r²SCAN+U predicts that tetragonal LaVO4 (space group I41/amd) has a density of 4.62 g/cc and an E_compound − E_competing phases of -170 meV/atom.
r2SCAN meta-GGA gives Ni₂Pt₃ (space group I4/mmm) a density of 17.19 g/cc, an E_compound − E_competing phases of 3 meV/atom, a cohesive energy of 5.39 eV/atom and an electronic DOS g(E_F) of 0.89 per eV per atom.
r2SCAN meta-GGA predicts that FeNiSb₆ (space group C2/m) has a density of 7.45 g/cc, an E_compound − E_competing phases of -5 meV/atom, a cohesive energy of 3.15 eV/atom and an electronic DOS g(E_F) of 0.00 per eV per atom. Measurements on Fe0.5Ni0.5Sb3 (alloy, skutterudite, Im-3) find a density of 7.47 g/cm³ (298 K, X-ray density).
r²SCAN+U predicts that NiTeO₃ (space group Pnma) has a density of 6.63 g/cc and an E_compound − E_competing phases of 44 meV/atom.
r2SCAN meta-GGA gives InGaN₂ (space group Pna2₁) a density of 6.63 g/cc, an E_compound − E_competing phases of 16 meV/atom and a cohesive energy of 4.06 eV/atom.
r2SCAN meta-GGA predicts that LaYAl2O6 (space group Pbcm) has a density of 5.93 g/cc, an E_compound − E_competing phases of 24 meV/atom and a cohesive energy of 6.83 eV/atom.
r²SCAN+rVV10 predicts that LiV₂Te₃ (space group P6₃22) has a density of 6.04 g/cc, an E_compound − E_competing phases of 15 meV/atom, a cohesive energy of 3.90 eV/atom and an electronic DOS g(E_F) of 0.13 per eV per atom.
r2SCAN meta-GGA gives Ni₂Zn₃Ge (space group Fd-3m) a density of 8.25 g/cc, an E_compound − E_competing phases of 13 meV/atom, a cohesive energy of 3.14 eV/atom and an electronic DOS g(E_F) of 0.32 per eV per atom. Experimentally, it has a density of 7.96 g/cm³ (Ni2SiZn3 type, X-ray density, X-ray diffraction).
r²SCAN+rVV10 gives ZnGaIO6 (space group P321) a density of 6.20 g/cc, an E_compound − E_competing phases of -27 meV/atom and a cohesive energy of 3.77 eV/atom.
r2SCAN meta-GGA predicts that eta-Fe₅Si₃ has a density of 6.62 g/cc, an E_compound − E_competing phases of 6 meV/atom, a cohesive energy of 4.91 eV/atom and an electronic DOS g(E_F) of 0.57 per eV per atom. As measured, it has a density of 6.474 g/cm³ (X-ray).
r²SCAN+rVV10 predicts that 3R-NbS2 (space group R3m) has a density of 4.40 g/cc and an E_compound − E_competing phases of 0 meV/atom. Experiment gives it a density of 4.4 g/cm³ (rhombohedral, 298 K).
r²SCAN+rVV10 predicts that BaCu₂TiS₄ (space group P2₁/c) has a density of 4.22 g/cc, an E_compound − E_competing phases of -26 meV/atom and a cohesive energy of 4.83 eV/atom.
r2SCAN meta-GGA gives Ti2CoRu2Si (space group P-3m1) a density of 8.02 g/cc, an E_compound − E_competing phases of 98 meV/atom, a cohesive energy of 5.96 eV/atom and an electronic DOS g(E_F) of 0.43 per eV per atom.
r²SCAN+rVV10 gives (COS)(CO₂)₇ (space group P2₁) a density of 1.74 g/cc, an E_compound − E_competing phases of 26 meV/atom and a cohesive energy of 5.75 eV/atom.
r2SCAN meta-GGA predicts that Mg6Zr2C (space group P-3m1) has a density of 2.95 g/cc, an E_compound − E_competing phases of -3 meV/atom, a cohesive energy of 3.50 eV/atom and an electronic DOS g(E_F) of 0.41 per eV per atom.
r²SCAN+U predicts that La₈Ni₃CoO₁₆ (space group Pmma) has a density of 6.92 g/cc and an E_compound − E_competing phases of 11 meV/atom.
r2SCAN meta-GGA gives BiAlSn₂O₈ (space group Immm) a density of 7.13 g/cc, an E_compound − E_competing phases of 61 meV/atom and a cohesive energy of 4.78 eV/atom.
r2SCAN meta-GGA gives Al₂TaN₄H₂ (space group R-3m) a density of 4.46 g/cc, an E_compound − E_competing phases of 83 meV/atom, a cohesive energy of 5.41 eV/atom and an electronic DOS g(E_F) of 0.17 per eV per atom.
r2SCAN meta-GGA predicts that Na₅In₂SbTe₄S₄ (space group P2) has a density of 3.87 g/cc, an E_compound − E_competing phases of 101 meV/atom and a cohesive energy of 2.91 eV/atom.
r2SCAN meta-GGA predicts that SnV11S16 (space group P2/m) has a density of 4.05 g/cc, an E_compound − E_competing phases of 20 meV/atom and a cohesive energy of 4.86 eV/atom.
r2SCAN meta-GGA predicts that Ta2Mo16H3Te24 (space group P-1) has a density of 7.36 g/cc, an E_compound − E_competing phases of 19 meV/atom and an electronic DOS g(E_F) of 0.38 per eV per atom.
r²SCAN+rVV10 gives In2Ta3S6 (space group R32) a density of 6.79 g/cc, an E_compound − E_competing phases of 10 meV/atom, a cohesive energy of 5.51 eV/atom and an electronic DOS g(E_F) of 0.24 per eV per atom.
r2SCAN meta-GGA gives Ni₄ZnGa₆Ge₂ (space group R-3m) a density of 7.64 g/cc, an E_compound − E_competing phases of 138 meV/atom, a cohesive energy of 3.63 eV/atom and an electronic DOS g(E_F) of 0.32 per eV per atom.
MS2 gives Nb₃Sb (space group Pm-3n) a density of 9.14 g/cc and an electronic DOS g(E_F) of 0.38 per eV per atom. Experimentally, Nb3Sb (Pm-3n) has a density of 8.83 g/cm³ (β-W).